When the gas-phase dissociative ionization e⁻ + SiMe3Br → SiMe2Br⁺ + CH3 + 2 e⁻ is calculated with CCSD(T)//ωB97X-D3(BJ) (remark: not checked against measurements), the thermochemical reaction threshold ΔE(0 K) is 10.64 eV.
We ran PBE0-D3(BJ)//ωB97X-D3(BJ) on the gas-phase dissociative ionization e⁻ + ZrCl2(OMe)2 → ZrCl2(OMe) + OCH3⁺ (rearranged) + 2 e⁻ (remark: not checked against measurements) and found that its thermochemical reaction threshold ΔE(0 K) is 12.12 eV.
We ran CCSD(T)//ωB97X-D3(BJ) on electron-impact cracking of GeF₂I₂ gas to GeFI₂⁺ + F + 2e⁻ (remark: not checked against measurements) and found that its thermochemical reaction threshold ΔE(0 K) is 13.06 eV.
When the MoH₄ + H⁺ + 2e⁻ channel in the electron ionization of gas-phase MoH₅ is calculated with r2SCAN-D4//ωB97X-D3(BJ) (remark: not checked against measurements), the thermochemical reaction threshold ΔE(0 K) is 15.70 eV.
When the gas-phase ion-pair formation e⁻ + n-C4F9 → CF3CF2CF2CF⁺ (rearranged) + F⁻ + e⁻ (parent molecule: nonafluorobutyl radical) is calculated with ωB97M-V//ωB97X-D3(BJ) (remark: not checked against measurements), the thermochemical reaction threshold ΔE(0 K) is 10.82 eV.
We ran ωB97M-V//ωB97X-D3(BJ) on the gas-phase dissociative ionization e⁻ + Zr(NEtMe)4 → Zr(NEtMe)3⁺ (rearranged) + NEtMe + 2 e⁻ (remark: not checked against measurements) and found that its thermochemical reaction threshold ΔE(0 K) is 8.59 eV.
We ran CCSD(T)//ωB97X-D3(BJ) on the gas-phase dissociative ionization e⁻ + SnH2(OMe)2 → SnH2(OMe)⁺ + OCH3 + 2 e⁻ (remark: not checked against measurements) and found that its thermochemical reaction threshold ΔE(0 K) is 10.76 eV.
We ran CCSD(T)//ωB97X-D3(BJ) on electron-impact cracking of VO(NH₂) gas to V(NH₂)⁺ + O + 2e⁻ (remark: not checked against measurements; some of this molecule's thresholds have a large triples correction) and found that its thermochemical reaction threshold ΔE(0 K) is 13.09 eV.
We ran ωB97M-V//ωB97X-D3(BJ) on the electron-induced dipolar dissociation of gaseous Zn(OH)₂ into Zn(OH)⁺ and OH⁻ (remark: not checked against measurements) and found that its thermochemical reaction threshold ΔE(0 K) is 11.13 eV.
When the gas-phase dissociative electron attachment e⁻ + GeCl3(NHMe) → GeCl2(NHMe)⁻ + Cl is calculated with PBE0-D3(BJ)//ωB97X-D3(BJ) (remark: not checked against measurements), the thermochemical reaction threshold ΔE(0 K) is 0.82 eV.
We ran B2GP-PLYP-D3(BJ)//ωB97X-D3(BJ) on the SiF₂(OSiH₃) + F⁺ + 2e⁻ channel in the electron ionization of gas-phase SiF₃(OSiH₃) (remark: not checked against measurements) and found that its thermochemical reaction threshold ΔE(0 K) is 24.35 eV.
We ran CCSD(T)//ωB97X-D3(BJ) on the gas-phase dissociative ionization e⁻ + Sb(SiH3) → Sb⁺ + SiH3 + 2 e⁻ (remark: not checked against measurements; an atom's spin-orbit lowering may be too small) and found that its thermochemical reaction threshold ΔE(0 K) is 10.77 eV.
We ran B2GP-PLYP-D3(BJ)//ωB97X-D3(BJ) on the gas-phase dissociative ionization e⁻ + GeMeBr3 → GeMeBr2⁺ + Br + 2 e⁻ (remark: not checked against measurements) and found that its thermochemical reaction threshold ΔE(0 K) is 10.79 eV.
When dissociative electron capture by gaseous WClBr₂ to give WBr₂⁻ and atomic chlorine is calculated with r2SCAN-D4//ωB97X-D3(BJ) (remark: not checked against measurements; a ground state's spin is unsure), the thermochemical reaction threshold ΔE(0 K) is 2.50 eV.
When the electron-induced heterolytic cleavage Si(GeH₃)F₃ → Si(GeH₃)F₂⁺ + F⁻ in the gas phase is calculated with ωB97M-V//ωB97X-D3(BJ) (remark: not checked against measurements), the thermochemical reaction threshold ΔE(0 K) is 10.77 eV.
We ran PBE0-D3(BJ)//ωB97X-D3(BJ) on the gas-phase ion-pair formation e⁻ + SiHMe2Cl → SiMe2Cl⁺ + H⁻ + e⁻ (remark: not checked against measurements) and found that its thermochemical reaction threshold ΔE(0 K) is 9.93 eV.